Crystal & System & Theory & Remark & Result \\
\hline
hydroxylated m-HfO2(-111) with 2.3 terminal OH, 2.3 bridging OH and 2.3 H2O per nm² & surface O atom (bonded to 3 Hf, and to Zn of the adsorbate; 1.9 Å below the adsorbate-free surface's top heavy atom) beside the adsorbed product of the step O-H* + ZnEt2 → O-ZnEt* + C2H6, surface coverage 0.76 nm⁻² & HSE06 ΔSCF on r²SCAN+rVV10 geometries & its lab check passed, but had no case like this; the product may have lower forms & O 1s BE (vs. E_vac of the adsorbate-free surface, one-point calibration to experiment) 534.52 eV; O 1s relative binding energy (substrate line set to zero) -0.21 eV \\
hydroxylated α-Al2O3(0001), with 15.3 bridging OH per nm² & O atom (in a molecule with no bond to the surface; bonded to H and O; accepting an H bond from O) of intact adsorbed H2O2, coverage 0.73 per nm² & PBEsol ΔSCF on r²SCAN+rVV10 geometries & less sure, as electrons probably drifted into a level that the hole pulls down & O 1s BE (vs. E_vac of the adsorbate-free surface, one-point calibration to experiment) 539.05 eV; O 1s relative binding energy (substrate line set to zero) 4.71 eV \\
α-cristobalite SiO2(101) with 4.9 single silanols per nm² & surface O atom (bonded to H and Si, and to Al of the adsorbate; 0.1 Å above the adsorbate-free surface's top heavy atom) beside intact adsorbed Al(NEt2)3, coverage 0.61 per nm² & HSE06 ΔSCF on r²SCAN+rVV10 geometries & its lab check passed, but had no case like this; at best metastable, as a reacted form is lower & O 1s BE (vs. E_vac of the adsorbate-free surface, one-point calibration to experiment) 539.56 eV; O 1s relative binding energy (substrate line set to zero) 1.61 eV \\
bare Ru(0001) & O atom (bonded to C and Ru; O-C 1.27 Å, O-Ru 2.05 Å) of intact adsorbed Ru(acac)3, coverage 0.63 per nm² & RPBE ΔSCF on r²SCAN+rVV10 geometries & its lab check passed, but had no case like this; partly dissociated, with a bond stretched by over 18%; a charge-transfer final state, so the main line may lie higher & O 1s BE (vs. EF, one-point calibration to experiment) 531.33 eV \\
hydroxylated wurtzite ZnO(10-10), with 3.0 terminal OH, 3.0 bridging OH and 3.0 H2O per nm² & surface O atom (bonded to Zn, and to Si of the adsorbate; accepting an H bond from O; 0.1 Å below the adsorbate-free surface's top heavy atom) beside the adsorbed product of the step O-H* + SiH(NMe2)3 → O-SiH(NMe2)2* + HNMe2, coverage 0.75 per nm² & r²SCAN ΔSCF on r²SCAN+rVV10 geometries & its lab check passed, but had no case like this; the product may have lower forms & O 1s BE (vs. E_vac of the adsorbate-free surface, one-point calibration to experiment) 535.16 eV; O 1s relative binding energy (substrate line set to zero) 0.21 eV; initial-state part of BE(O 1s) − BE(substrate O 1s) -0.66 eV; O 1s final-state shift vs. the substrate line 0.87 eV \\
hydroxylated monoclinic ZrO2(-111), with 4.5 bridging OH per nm² & surface O atom (bonded to Zr, and to Hf of the adsorbate; 0.6 Å above the adsorbate-free surface's top heavy atom) beside the adsorbed product of the step O-H* + O-Hf(NEtMe)3* → (O)2Hf(NEtMe)2* + HNEtMe (earlier: Hf(NEtMe)4 binds at O-H and loses NEtMe as HNEtMe), coverage 0.75 per nm² & r²SCAN ΔSCF on r²SCAN+rVV10 geometries & its lab check passed, but had no case like this; the product may have lower forms & O 1s BE (vs. E_vac of the adsorbate-free surface, one-point calibration to experiment) 533.56 eV; O 1s relative binding energy (substrate line set to zero) -1.10 eV; initial-state part of BE(O 1s) − BE(substrate O 1s) -1.15 eV; O 1s final-state shift vs. the substrate line 0.05 eV \\